{"formula": "C9H11BrN2O3", "sg": "P-1", "xc": "r2SCAN+rVV10", "⟨q_Bader⟩(C) [e]": 0.52, "⟨q_Bader⟩(H) [e]": 0.16, "⟨q_Bader⟩(O) [e]": -1.25, "⟨q_Bader⟩(N) [e]": -1.30, "⟨q_Bader⟩(Br) [e]": -0.04}
{"formula": "Cs2KCu2Br6", "sg": "C2/m", "xc": "r2SCAN+rVV10", "magnetization M [Bohr magnetons per atom]": 0.09}
{"formula": "Tl2SnCl4F2", "sg": "C2/m", "xc": "r2SCAN+rVV10 shifted to the HSE06 gap", "RI at 589 nm (vibration direction 12° from a)": 1.91, "refractive index n along [010] at λ = 589 nm": 1.94, "refractive index at 589 nm at 54° to the c axis": 1.95}
{"formula": "C10H6Br2", "sg": "Pnma", "xc": "r2SCAN+rVV10", "CBM effective mass [mₑ]": 2.90}
{"formula": "SrLaIn4", "sg": "Imm2", "xc": "DFT-r2SCAN", "density of states at the Fermi level [per eV per atom]": 0.55}
{"formula": "AlBaFGe", "sg": "P4/nmm", "xc": "DFT-r2SCAN", "number of electrons in occupied 4p states per Ge atom": 3.4, "occupied Ge 4p band center relative to the Fermi level [eV]": -2.27, "number of electrons in occupied 2p states per F atom": 5.7, "occupied F 2p band center relative to the Fermi level [eV]": -6.05}
{"formula": "CoPt2Te6", "sg": "C2/m", "xc": "r2SCAN+rVV10", "electric field gradient (EFG) Vzz at cobalt nuclei [×10²¹ V/m²]": 2.46, "electric field gradient asymmetry η at the cobalt nucleus": 0.64, "magnitude of CQ(Co) [MHz]": 25.0, "highest Co NQR frequency [MHz]": 5.12}
{"formula": "AsRh2Sn", "sg": "P2_1/m", "xc": "DFT-r2SCAN", "interband ε2 averaged over 800–2500 nm": 25}
{"formula": "CaGa4Mg8", "sg": "I4/mmm", "xc": "DFT-r2SCAN", "ρ × λ (worst axis) [×10⁻¹⁶ Ω m²]": 17.7}
{"formula": "CaSO3", "sg": "P21/m", "xc": "DFT-r2SCAN", "bulk modulus [GPa]": 72}
{"formula": "Ag2DyO4Tb", "sg": "P-3m1", "xc": "DFT-r2SCAN", "density of states effective mass for electrons [mₑ]": 0.64, "conduction-band effective DOS at 300 K [per cm³]": 1.3e+19, "energy separation to the next conduction band [eV]": 1.08, "valence-band hole effective mass [mₑ]": 2.4, "mdh* [mₑ]": 12, "effective density of states for holes at T = 300 K [per cm³]": 1.1e+21}
{"formula": "V2MoTe6", "sg": "C2/m", "xc": "r2SCAN+rVV10", "elastic modulus c46 [GPa]": 10.9}
{"formula": "IrPtZr2", "sg": "Amm2", "xc": "DFT-r2SCAN", "⟨q_Bader⟩(Zr) [e]": 1.75, "⟨q_Bader⟩(Ir) [e]": -1.78, "⟨q_Bader⟩(Pt) [e]": -1.73}
{"formula": "BaAgAuF6", "sg": "C2", "xc": "DFT-r2SCAN", "elastic modulus c46 [GPa]": -0.3}
{"formula": "Rb3Ca2H4F3", "sg": "Immm", "xc": "DFT-r2SCAN", "energy separation between the two highest valence bands [eV]": 0.00}
{"formula": "CdO10P2V2", "sg": "P2_1/c", "xc": "r2SCAN+U shifted to the HSE06 gap", "n∞": 1.85, "ε∞": 3.42, "optical constant n at 589 nm": 1.88, "birefringence Δn at long wavelengths": 0.119, "birefringence at 589 nm": 0.129, "Abbe number": 36}
{"formula": "Au6GaGe", "sg": "P-1", "xc": "DFT-r2SCAN", "electric field gradient (EFG) Vzz at gallium nuclei [×10²¹ V/m²]": 10.1, "electric field gradient asymmetry η at the gallium nucleus": 0.69, "magnitude of CQ(Ga) [MHz]": 41.8, "highest Ga NQR frequency [MHz]": 22.5, "electric field gradient (EFG) Vzz at germanium nuclei [×10²¹ V/m²]": 13.0, "electric field gradient asymmetry η at the germanium nucleus": 0.55}
{"formula": "BMn2O4", "sg": "P2_1/c", "xc": "r2SCAN+U", "heat of formation [eV atom⁻¹]": -2.31}
{"formula": "LaSc2Zr", "sg": "P4/mmm", "xc": "DFT-r2SCAN", "electric field gradient (EFG) Vzz at lanthanum nuclei [×10²¹ V/m²]": -14.1, "electric field gradient asymmetry η at the lanthanum nucleus": 0.00, "magnitude of CQ(La) [MHz]": 70.2, "highest La NQR frequency [MHz]": 15.0, "electric field gradient (EFG) Vzz at scandium nuclei [×10²¹ V/m²]": -0.44, "electric field gradient asymmetry η at the scandium nucleus": 0.00}
{"formula": "HgI2Mn", "sg": "R-3m", "xc": "r2SCAN+U+rVV10", "heat of formation [eV atom⁻¹]": -0.55}
{"formula": "As2PtS6Tl2", "sg": "P-3", "xc": "r2SCAN+rVV10", "electric field gradient (EFG) Vzz at sulfur nuclei [×10²¹ V/m²]": -17.7, "electric field gradient asymmetry η at the sulfur nucleus": 0.63, "magnitude of CQ(S) [MHz]": 29.7, "highest S NQR frequency [MHz]": 15.8}
{"formula": "AlC2Cr4Ga", "sg": "P-6m2", "xc": "DFT-r2SCAN", "Cr–C nearest-neighbor distance [Å]": 1.98, "Cr–Ga nearest-neighbor distance [Å]": 2.65, "Cr–Al nearest-neighbor distance [Å]": 2.67}
{"formula": "CaGe7N10", "sg": "Pc", "xc": "DFT-HSE06", "computed band-gap energy [eV]": 3.66}
{"formula": "GeTi2", "sg": "Pnma", "xc": "DFT-r2SCAN", "Ti–Ge nearest-neighbor distance [Å]": 2.57}